Simulation summary

compound  system  theory  remark  result
the reaction Al(CH3)2Cl2* → Al(CH3)Cl2* + CH3* on Al-terminated θ-CuAl2(001)  -  harmonic transition-state theory on r²SCAN+rVV10//rev-vdW-DF2  the same calculation in rev-vdW-DF2 missed its lab check on barriers  log10 of the forward rate constant in s⁻¹ (200 °C) 4.3; log10 of the forward rate constant in s⁻¹ (300 °C) 5.6; log10 of the forward rate constant in s⁻¹ (400 °C) 6.5; log10 of the backward rate constant in s⁻¹ (300 °C, per site at unit coverages) 5.2
decomposition of surface-bound SiCl2CH3 to surface-bound SiClCH3 and chlorine adatom on Ni(111)  -  harmonic transition-state theory on RPBE//rev-vdW-DF2  -  log10 of the forward rate constant in s⁻¹ (200 °C) 11.6; log10 of the forward rate constant in s⁻¹ (300 °C) 11.8; log10 of the forward rate constant in s⁻¹ (400 °C) 11.9; log10 of the backward rate constant in s⁻¹ (300 °C, per site at unit coverages) 7.8
dissociation of adsorbed SiH$_{3}$I into adsorbed SiH$_{3}$ and I on the Ni/Si-terminated NiSi(111) surface  -  harmonic transition-state theory on RPBE//rev-vdW-DF2  the saddle is mainly another motion than the bond's breaking; the reactant is unbound in this method, so this means little  log10 of the forward rate constant in s⁻¹ (200 °C) 8.2; log10 of the forward rate constant in s⁻¹ (300 °C) 8.8; log10 of the forward rate constant in s⁻¹ (400 °C) 9.2
reaction HCl* + O* → OH* + Cl* on Si-terminated C49-TiSi2(021) (axes a < c < b)  -  harmonic transition-state theory on r²SCAN+rVV10//rev-vdW-DF2  the same calculation in rev-vdW-DF2 missed its lab check on barriers  log10 of the forward rate constant in s⁻¹ (200 °C, per site at unit coverages) 13.0; log10 of the forward rate constant in s⁻¹ (300 °C, per site at unit coverages) 12.7; log10 of the forward rate constant in s⁻¹ (400 °C, per site at unit coverages) 12.5; log10 of the backward rate constant in s⁻¹ (300 °C, per site at unit coverages) 1.4
surface reaction Al(CH$_{3}$CH(CH$_{2}$)CH$_{3}$)2Cl(ads) → Al(CH$_{3}$CH(CH$_{2}$)CH$_{3}$)Cl(ads) + CH$_{3}$CH(CH$_{2}$)CH$_{3}$(ads) on Al$_{3}$Ta(110) with Al termination  -  harmonic transition-state theory on RPBE//rev-vdW-DF2  a pose with a barely broken bond is lower  log10 of the forward rate constant in s⁻¹ (200 °C) 11.8; log10 of the forward rate constant in s⁻¹ (300 °C) 12.0; log10 of the forward rate constant in s⁻¹ (400 °C) 12.0
Mo(OH)Cl$_{4}$(ads) → MoCl$_{4}$(ads) + OH(ads) on Mo(110)  -  harmonic transition-state theory on r²SCAN+rVV10//rev-vdW-DF2  the same calculation in rev-vdW-DF2 missed its lab check on barriers  log10 of the forward rate constant in s⁻¹ (200 °C) 10.2; log10 of the forward rate constant in s⁻¹ (300 °C) 10.7; log10 of the forward rate constant in s⁻¹ (400 °C) 11.1; log10 of the backward rate constant in s⁻¹ (300 °C, per site at unit coverages) 0.7
NbI$_{5}$* + SiH$_{3}$* → NbI$_{4}$* + SiH$_{3}$I* on NbSi$_{2}$(10-12) (Si termination)  -  harmonic transition-state theory on optB88-vdW//rev-vdW-DF2  the same calculation in rev-vdW-DF2 missed its lab check on barriers; only an estimate, as no saddle converged  log10 of the forward rate constant in s⁻¹ (200 °C, per site at unit coverages) 2.9; log10 of the forward rate constant in s⁻¹ (300 °C, per site at unit coverages) 4.6; log10 of the forward rate constant in s⁻¹ (400 °C, per site at unit coverages) 5.8
reaction Ni(CH3CH(CH2)CH3)Cl* + H* → NiCl* + CH3CH(CH3)CH3* on Al/Ni-terminated NiAl(110)  -  harmonic transition-state theory on optB88-vdW//rev-vdW-DF2  the same calculation in rev-vdW-DF2 missed its lab check on barriers  log10 of the forward rate constant in s⁻¹ (200 °C, per site at unit coverages) 8.4; log10 of the forward rate constant in s⁻¹ (300 °C, per site at unit coverages) 9.2; log10 of the forward rate constant in s⁻¹ (400 °C, per site at unit coverages) 9.8; log10 of the backward rate constant in s⁻¹ (300 °C, per site at unit coverages) 6.3
the reaction SiF2N(CH3)2* → SiFN(CH3)2* + F* on Si-terminated PtSi(011) (axes b < a < c)  -  harmonic transition-state theory on rev-vdW-DF2  this method missed its lab check on barriers  log10 of the forward rate constant in s⁻¹ (200 °C) 3.4; log10 of the forward rate constant in s⁻¹ (300 °C) 5.1; log10 of the forward rate constant in s⁻¹ (400 °C) 6.3; log10 of the backward rate constant in s⁻¹ (300 °C, per site at unit coverages) 4.2
loss of one H atom from adsorbed CCHCHCCCH$_{2}$CC to the Ir(211) surface, leaving CCHCHCCCHCC* and H*  -  harmonic transition-state theory on rev-vdW-DF2  this method missed its lab check on barriers  log10 of the forward rate constant in s⁻¹ (200 °C) 3.6; log10 of the forward rate constant in s⁻¹ (300 °C) 5.3; log10 of the forward rate constant in s⁻¹ (400 °C) 6.5; log10 of the backward rate constant in s⁻¹ (300 °C, per site at unit coverages) 4.3
decomposition of surface-bound CHNC(CH3)NC to surface-bound CNC(CH3)NC and hydrogen adatom on Ru(0001)  -  harmonic transition-state theory on RPBE//rev-vdW-DF2  -  log10 of the forward rate constant in s⁻¹ (200 °C) 8.1; log10 of the forward rate constant in s⁻¹ (300 °C) 8.9; log10 of the forward rate constant in s⁻¹ (400 °C) 9.6; log10 of the backward rate constant in s⁻¹ (300 °C, per site at unit coverages) 4.0
surface step AlI* + H* → Al* + HI* on a RhAl(110) surface terminated by both Al and Rh  -  harmonic transition-state theory on RPBE//rev-vdW-DF2  probably too high; only an estimate, as no saddle converged  log10 of the forward rate constant in s⁻¹ (200 °C, per site at unit coverages) -9.7; log10 of the forward rate constant in s⁻¹ (300 °C, per site at unit coverages) -5.5; log10 of the forward rate constant in s⁻¹ (400 °C, per site at unit coverages) -2.5; log10 of the backward rate constant in s⁻¹ (300 °C, per site at unit coverages) 12.9
reaction tmm* → CH2C(CH)CH2* + H* on N-terminated ε-TaN(10-11)  tmm: trimethylenemethane  harmonic transition-state theory on RPBE//rev-vdW-DF2  -  log10 of the forward rate constant in s⁻¹ (200 °C) 4.2; log10 of the forward rate constant in s⁻¹ (300 °C) 5.7; log10 of the forward rate constant in s⁻¹ (400 °C) 6.8; log10 of the backward rate constant in s⁻¹ (300 °C, per site at unit coverages) 3.2
the reaction cyclo[CCCH2CHCHCHCH2CH]* + O* → cyclo[CCCH2CHCHCCH2CH]* + OH* on Rh(211)  -  harmonic transition-state theory on r²SCAN+rVV10//rev-vdW-DF2  the same calculation in rev-vdW-DF2 missed its lab check on barriers; the slab's lower magnetic state isn't used  log10 of the forward rate constant in s⁻¹ (200 °C, per site at unit coverages) -7.6; log10 of the forward rate constant in s⁻¹ (300 °C, per site at unit coverages) -4.0; log10 of the forward rate constant in s⁻¹ (400 °C, per site at unit coverages) -1.5; log10 of the backward rate constant in s⁻¹ (300 °C, per site at unit coverages) -3.2
CHCC(ads) → CH(ads) + C2(ads) on W(110)  -  harmonic transition-state theory on rev-vdW-DF2  this method missed its lab check on barriers  log10 of the forward rate constant in s⁻¹ (200 °C) 9.8; log10 of the forward rate constant in s⁻¹ (300 °C) 10.4; log10 of the forward rate constant in s⁻¹ (400 °C) 10.8; log10 of the backward rate constant in s⁻¹ (300 °C, per site at unit coverages) -0.8
TiBr$_{3}$(ads) → TiBr$_{2}$(ads) + Br(ads) on Al-terminated Al$_{3}$Ti(110)  -  harmonic transition-state theory on RPBE//rev-vdW-DF2  the program warned about an electronic state; no saddle was found on the path  log10 of the forward rate constant in s⁻¹ (200 °C) 11.2; log10 of the forward rate constant in s⁻¹ (300 °C) 11.6; log10 of the forward rate constant in s⁻¹ (400 °C) 12.0
reaction Ti(N(CH3)2)3(NH3)(Cp)* → Ti(N(CH3)2)2(NH3)(Cp)* + N(CH3)2* on N/Ti-terminated TiN(100)  -  harmonic transition-state theory on r²SCAN+rVV10//rev-vdW-DF2  the same calculation in rev-vdW-DF2 missed its lab check on barriers; only an estimate, as no saddle converged  log10 of the forward rate constant in s⁻¹ (200 °C) 0.0; log10 of the forward rate constant in s⁻¹ (300 °C) 2.4; log10 of the forward rate constant in s⁻¹ (400 °C) 4.1; log10 of the backward rate constant in s⁻¹ (300 °C, per site at unit coverages) -3.5
SiCl(a) → Cl(a) + Si(a) dissociation step on the Co(0001) facet  -  harmonic transition-state theory on r²SCAN+rVV10//rev-vdW-DF2  the same calculation in rev-vdW-DF2 missed its lab check on barriers  log10 of the forward rate constant in s⁻¹ (200 °C) 8.0; log10 of the forward rate constant in s⁻¹ (300 °C) 8.8; log10 of the forward rate constant in s⁻¹ (400 °C) 9.4; log10 of the backward rate constant in s⁻¹ (300 °C, per site at unit coverages) 7.5
MoOBr$_{2}$* → MoBr$_{2}$* + O* on the Mo/N-terminated β-Mo$_{2}$N(001) surface  -  harmonic transition-state theory on rev-vdW-DF2  this method missed its lab check on barriers  log10 of the forward rate constant in s⁻¹ (200 °C) 4.1; log10 of the forward rate constant in s⁻¹ (300 °C) 5.7; log10 of the forward rate constant in s⁻¹ (400 °C) 6.7; log10 of the backward rate constant in s⁻¹ (300 °C, per site at unit coverages) 7.4
reaction H2* → 2 H* on Al-terminated RuAl(100) precovered with 7.4 Al per nm²  periodic surface cell of 1.07 square nanometres  harmonic transition-state theory on RPBE//rev-vdW-DF2  a stray imaginary mode, so a lower structure may lie near  log10 of the forward rate constant in s⁻¹ (200 °C) 2.3; log10 of the forward rate constant in s⁻¹ (300 °C) 3.6; log10 of the forward rate constant in s⁻¹ (400 °C) 4.5
I elimination from adsorbed cyclo[CH(SiI$_{2}$)CHCHCHCH] to adsorbed cyclo[CH(SiI)CHCHCHCH] plus adsorbed I on the Si-terminated CoSi$_{2}$(111) surface  -  harmonic transition-state theory on rev-vdW-DF2  this method missed its lab check on barriers; the saddle has no imaginary mode on a rigid slab  log10 of the forward rate constant in s⁻¹ (200 °C) 12.3; log10 of the forward rate constant in s⁻¹ (300 °C) 12.4; log10 of the forward rate constant in s⁻¹ (400 °C) 12.5; log10 of the backward rate constant in s⁻¹ (300 °C, per site at unit coverages) 8.6
reaction ScCpCl* → ScCl* + (Cp)* on Al/Sc-terminated Al3Sc(111)  -  harmonic transition-state theory on RPBE//rev-vdW-DF2  DFT didn't follow the whole path  log10 of the forward rate constant in s⁻¹ (200 °C) -8.1; log10 of the forward rate constant in s⁻¹ (300 °C) -4.4; log10 of the forward rate constant in s⁻¹ (400 °C) -1.9; log10 of the backward rate constant in s⁻¹ (300 °C, per site at unit coverages) 6.8
the reaction chain-C6* → CCCCC* + C* on Si-terminated Mo3Si(110)  chain-C6: a chain of bare carbon atoms  harmonic transition-state theory on r²SCAN+rVV10//rev-vdW-DF2  the same calculation in rev-vdW-DF2 missed its lab check on barriers  log10 of the forward rate constant in s⁻¹ (200 °C) 2.6; log10 of the forward rate constant in s⁻¹ (300 °C) 4.5; log10 of the forward rate constant in s⁻¹ (400 °C) 5.9; log10 of the backward rate constant in s⁻¹ (300 °C, per site at unit coverages) 8.2
the reaction MoOBr3* → MoBr3* + O* on Si-terminated tetragonal MoSi2(112)  -  harmonic transition-state theory on rev-vdW-DF2  this method missed its lab check on barriers; the saddle has no imaginary mode on a rigid slab; the saddle is mainly another motion than the bond's breaking; further bonds break past the saddle  log10 of the forward rate constant in s⁻¹ (200 °C) 10.8; log10 of the forward rate constant in s⁻¹ (300 °C) 11.1; log10 of the forward rate constant in s⁻¹ (400 °C) 11.3; log10 of the backward rate constant in s⁻¹ (300 °C, per site at unit coverages) 4.2
splitting of chemisorbed SiH$_{3}$ into adsorbed SiH$_{2}$ and a hydrogen adatom on Si-terminated WSi$_{2}$(112) with the tetragonal structure  -  harmonic transition-state theory on rev-vdW-DF2  this method missed its lab check on barriers; no saddle, as the path falls straight to the products  log10 of the forward rate constant in s⁻¹ (200 °C) 9.0; log10 of the forward rate constant in s⁻¹ (300 °C) 9.4; log10 of the forward rate constant in s⁻¹ (400 °C) 9.7; log10 of the backward rate constant in s⁻¹ (300 °C, per site at unit coverages) 6.6
surface reaction Al(CH$_{3}$)$_{3}$* + TiF$_{4}$* → Al(CH$_{3}$)$_{3}$F* + TiF$_{3}$* on the Al-terminated γ-TiAl(110) surface  -  harmonic transition-state theory on r²SCAN+rVV10//rev-vdW-DF2  the same calculation in rev-vdW-DF2 missed its lab check on barriers; the energy of spin polarization is rev-vdW-DF2's; a much lower path may exist; only an estimate, as no saddle converged; the slab's lower magnetic state isn't used; further bonds break past the saddle  log10 of the forward rate constant in s⁻¹ (200 °C, per site at unit coverages) -8.0; log10 of the forward rate constant in s⁻¹ (300 °C, per site at unit coverages) -4.3; log10 of the forward rate constant in s⁻¹ (400 °C, per site at unit coverages) -1.8; log10 of the backward rate constant in s⁻¹ (300 °C, per site at unit coverages) 2.7
surface reaction NH$_{3}$* + Br* → NH$_{2}$* + HBr* on the Si-terminated TaSi$_{2}$(10-12) surface  -  harmonic transition-state theory on r²SCAN+rVV10//rev-vdW-DF2  the same calculation in rev-vdW-DF2 missed its lab check on barriers  log10 of the forward rate constant in s⁻¹ (200 °C, per site at unit coverages) -1.0; log10 of the forward rate constant in s⁻¹ (300 °C, per site at unit coverages) 1.5; log10 of the forward rate constant in s⁻¹ (400 °C, per site at unit coverages) 3.2; log10 of the backward rate constant in s⁻¹ (300 °C, per site at unit coverages) 7.8
surface reaction CH$_{3}$NHCH$_{2}$* → CH$_{3}$NHCH* + H* on the Si-terminated MnP-type RhSi(011) surface (axes b < a < c)  -  harmonic transition-state theory on r²SCAN+rVV10//rev-vdW-DF2  the same calculation in rev-vdW-DF2 missed its lab check on barriers  log10 of the forward rate constant in s⁻¹ (200 °C) 6.7; log10 of the forward rate constant in s⁻¹ (300 °C) 8.0; log10 of the forward rate constant in s⁻¹ (400 °C) 8.9; log10 of the backward rate constant in s⁻¹ (300 °C, per site at unit coverages) 9.3
dissociation of adsorbed AlH(acac) into adsorbed AlH and adsorbed acac on Al/Ir-terminated IrAl(110)  acac: acetylacetonate  harmonic transition-state theory on r²SCAN+rVV10//rev-vdW-DF2  the same calculation in rev-vdW-DF2 missed its lab check on barriers; a bond is so stretched that an adsorbate may be little more than its pieces; the saddle has no imaginary mode on a rigid slab; the surface itself rearranges; the barrier may be far too high, as the path may not begin at the reactant's lowest pose  log10 of the forward rate constant in s⁻¹ (200 °C) -13.4; log10 of the forward rate constant in s⁻¹ (300 °C) -9.3; log10 of the forward rate constant in s⁻¹ (400 °C) -6.4